Compound & Space group & Case & Theory & Remark & Result \\
\hline
ZrPd$_5$In$_4$ & P4/mmm, #123 & - & PET-OMat-S (machine-learned potential) & - & ΔH$_f$ -0.54 eV/atom \\
VTlF$_2$ & R$\bar{3}$m, #166 & (11$\bar{2}$0) surface plane, slab thickness = 8.2 Å & r2SCAN+D3(BJ)-ATM & doubtful: it includes the strain energy of another functional's geometry & specific surface energy 0.73 J/m² \\
CaPt$_4$Ag & F$\bar{4}$3m, #216 & neutral vacancy on the platinum sublattice, 24-atom supercell, elemental reference states & BEEF-vdW & doubtful: it includes the strain energy of another functional's geometry & formation enthalpy 1.45 eV \\
NbAu & Cmme, #67 & substitutional tungsten on the niobium site, 1/16 substitution & GAM & doubtful: it includes the strain energy of another functional's geometry & substitution energy E$_{sub}$ 0.79 eV \\